{"compound": "Y2NbRu2", "space_group": "#71", "method": "r2SCAN", "bare conduction-electron plasma energy Ep [eV]": 4.47, "lowest principal unscreened plasma frequency [eV]": 2.95, "lowest plasmon energy [eV]": 13.97, "plasmonic figure of merit −ε′/ε″ at 633 nm": 0.09, "solar energy absorption of an opaque layer [%]": 39, "fraction of daylight transmitted by a 10-nm-thick film [%]": 21}
{"compound": "Zr2Ti2C3", "space_group": "C2/m", "method": "r2SCAN", "bare conduction-electron plasma energy Ep [eV]": 3.44, "lowest principal unscreened plasma frequency [eV]": 2.21, "lowest plasmon energy [eV]": 17.22, "solar energy absorption of an opaque layer [%]": 53, "fraction of daylight transmitted by a 10-nm-thick film [%]": 30, "energy width ΔE of the hyperbolic window [eV]": 0.00}
{"compound": "Nb2O3F3", "space_group": "#166", "method": "r2SCAN", "bare conduction-electron plasma energy Ep [eV]": 3.45, "lowest principal unscreened plasma frequency [eV]": 2.84, "lowest plasmon energy [eV]": 1.93, "optical transparency window width ΔE above the plasmon [eV]": 2.04, "solar energy absorption of an opaque layer [%]": 53, "fraction of daylight transmitted by a 10-nm-thick film [%]": 98}
{"compound": "Ca2Ag3Sn2", "space_group": "#12", "method": "r2SCAN", "bare conduction-electron plasma energy Ep [eV]": 3.86, "lowest principal unscreened plasma frequency [eV]": 2.65, "lowest plasmon energy [eV]": 11.45, "plasmonic figure of merit −ε′/ε″ at 633 nm": 0.22, "solar energy absorption of an opaque layer [%]": 42, "fraction of daylight transmitted by a 10-nm-thick film [%]": 28}
{"compound": "Mg2TiFeRh4", "space_group": "#123", "method": "r2SCAN", "bare conduction-electron plasma energy Ep [eV]": 3.44, "lowest principal unscreened plasma frequency [eV]": 3.23, "lowest plasmon energy [eV]": 16.20, "solar energy absorption of an opaque layer [%]": 42, "fraction of daylight transmitted by a 10-nm-thick film [%]": 16, "energy width ΔE of the hyperbolic window [eV]": 0.00}
{"compound": "Sr5Al2Sn5", "space_group": "#12", "method": "r2SCAN", "bare conduction-electron plasma energy Ep [eV]": 2.34, "lowest principal unscreened plasma frequency [eV]": 1.05, "lowest plasmon energy [eV]": 11.64, "solar energy absorption of an opaque layer [%]": 49, "fraction of daylight transmitted by a 10-nm-thick film [%]": 29, "energy width ΔE of the hyperbolic window [eV]": 0.32}
{"compound": "Sc4AsSe2", "space_group": "Cmcm", "method": "r2SCAN", "bare conduction-electron plasma energy Ep [eV]": 2.13, "lowest principal unscreened plasma frequency [eV]": 1.98, "lowest plasmon energy [eV]": 17.41, "solar energy absorption of an opaque layer [%]": 51, "fraction of daylight transmitted by a 10-nm-thick film [%]": 42, "energy width ΔE of the hyperbolic window [eV]": 0.00}
{"compound": "NiIr2", "space_group": "#71", "method": "r2SCAN", "bare conduction-electron plasma energy Ep [eV]": 6.33, "lowest principal unscreened plasma frequency [eV]": 5.68, "plasmonic figure of merit −ε′/ε″ at 633 nm": 0.61, "solar energy absorption of an opaque layer [%]": 23, "fraction of daylight transmitted by a 10-nm-thick film [%]": 10, "energy width ΔE of the hyperbolic window [eV]": 0.00}
{"compound": "Ca2Ni4Ge3As", "space_group": "#99", "method": "r2SCAN", "bare conduction-electron plasma energy Ep [eV]": 4.76, "lowest principal unscreened plasma frequency [eV]": 4.70, "lowest plasmon energy [eV]": 16.18, "solar energy absorption of an opaque layer [%]": 44, "fraction of daylight transmitted by a 10-nm-thick film [%]": 42, "energy width ΔE of the hyperbolic window [eV]": 0.00}
{"compound": "WNiPt2", "space_group": "#47", "method": "r2SCAN", "bare conduction-electron plasma energy Ep [eV]": 6.08, "lowest principal unscreened plasma frequency [eV]": 5.15, "plasmonic figure of merit −ε′/ε″ at 633 nm": 0.01, "solar energy absorption of an opaque layer [%]": 34, "fraction of daylight transmitted by a 10-nm-thick film [%]": 11, "energy width ΔE of the hyperbolic window [eV]": 0.00}
{"compound": "YCoGe2", "space_group": "#63", "method": "r2SCAN", "bare conduction-electron plasma energy Ep [eV]": 4.64, "lowest principal unscreened plasma frequency [eV]": 2.79, "lowest plasmon energy [eV]": 16.76, "solar energy absorption of an opaque layer [%]": 48, "fraction of daylight transmitted by a 10-nm-thick film [%]": 36, "energy width ΔE of the hyperbolic window [eV]": 0.00}
{"compound": "La4Sb2N", "space_group": "#139", "method": "r2SCAN+rVV10", "bare conduction-electron plasma energy Ep [eV]": 2.86, "lowest principal unscreened plasma frequency [eV]": 2.36, "lowest plasmon energy [eV]": 12.23, "solar energy absorption of an opaque layer [%]": 60, "fraction of daylight transmitted by a 10-nm-thick film [%]": 46, "energy width ΔE of the hyperbolic window [eV]": 0.00}